{"formula": "Al5As2PSe3", "sg": "Pmm2", "xc": "r2SCAN", "band centre from the valence band top (filled shells, P 3p) [eV]": -3.37, "electrons per atom (filled shells, Se 4p)": 4.6, "band centre from the valence band top (filled shells, Se 4p) [eV]": -2.92}
{"formula": "Cu2CrSiS4", "sg": "I-42m", "xc": "r2SCAN", "band centre from the valence band top (filled shells, S 3p) [eV]": -4.59}